With PBEsol on HSE06 geometries, we obtain for Rh on Al's site in alpha-Al2O3 in R-3c (charge +2, spin 1, about C1 symmetry, nucleus: Al with 6 O at 1.81 to 2.03 Å, 2.88 Å from the atom with the most spin) (remark: the isotropic part lacks core polarization) a ²⁷Al Fermi contact coupling A_iso of 6.15 MHz and a ²⁷Al dipolar hyperfine coupling b (A∥ = a_iso + 2b) of 1.13 MHz.
Calculations on Ge on Al's site next to Ti on Al's site in wurtzite AlN in P63mc (charge +1, spin 1/2, about Cs symmetry, nucleus: Al with 4 N at 1.87 to 1.90 Å, 3.16 Å from the atom with the most spin, mean of 2 alike) with PBEsol on HSE06 geometries (remark: the isotropic part lacks core polarization) yield a ²⁷Al Fermi contact coupling A_iso of 10.5 MHz and a ²⁷Al dipolar hyperfine coupling b (A∥ = a_iso + 2b) of 0.94 MHz.